GeMgO6Te (space group P42nm) / r²SCAN / E_form: -1.79 eV per atom
HPt2Zn (space group I-4m2) / r²SCAN / E_form: -0.25 eV per atom
ScAsS (space group P4/nmm) / r²SCAN / E_form: -1.41 eV per atom
IrMo (space group P-6m2) / r²SCAN / E_form: -0.20 eV per atom
BrCaCl4NaSn (space group Cm) / r²SCAN+rVV10 / E_form: -1.89 eV per atom
CoLi3O8Ta2 (space group C2/m) / r²SCAN+rVV10 / E_form: -2.50 eV per atom
Cu13Cd2Sn3 (space group I-4m2) / r²SCAN / E_form: 0.04 eV per atom
Sc(C2H3O3N2)(OH)F (space group Cc) / HSE06 / E_form: -1.45 eV per atom
F13H8K3Mg7NaRb3 (space group Pmm2) / r²SCAN / E_form: -2.32 eV per atom
CsFO2Te (space group Cm) / r²SCAN+rVV10 / E_form: -1.81 eV per atom
Ag2LiS4V (space group Pmn21) / r²SCAN / E_form: -0.75 eV per atom
zinc-blende lithium fluoride (space group F-43m) / r²SCAN+rVV10 / E_form: -3.15 eV per atom [observed: LiF (rock-salt, Fm-3m): formation enthalpy = -146.3 kcal/mol]
MgS (magnesium sulphide) (space group F-43m) / r²SCAN / E_form: -1.65 eV per atom [observed: MgS (rock-salt, Fm-3m): formation enthalpy = -351 kJ/mol (298 K)]
Sn5TeS4 (space group Cmc21) / HSEsol / E_form: -0.40 eV per atom
O6SnTi2 (space group P321) / r²SCAN / E_form: -2.81 eV per atom
Be3CoNi2 (space group P-3m1) / r²SCAN / E_form: -0.41 eV per atom
O2RbSc (space group P63/mmc) / r²SCAN / E_form: -2.94 eV per atom
Pt2SbTe2 (space group P63/mmc) / r²SCAN+D4 / E_form: -0.42 eV per atom
π-phase tin(II) selenide / r²SCAN / E_form: -0.43 eV per atom [observed: SnSe (Pnma): formation enthalpy = -88.7 kJ/mol]
AlGdNb2O6 (space group Ima2) / r²SCAN / E_form: -3.06 eV per atom
AgPo2Tm (space group P-3m1) / r²SCAN+rVV10 / E_form: -0.78 eV per atom
2H-silver gallate / r²SCAN+rVV10 / E_form: -1.47 eV per atom
B8Pt3S14 (space group P-3) / r²SCAN+rVV10 / E_form: -0.46 eV per atom
Cu6Pd3Te5 (space group I4/mmm) / r²SCAN+rVV10 / E_form: -0.11 eV per atom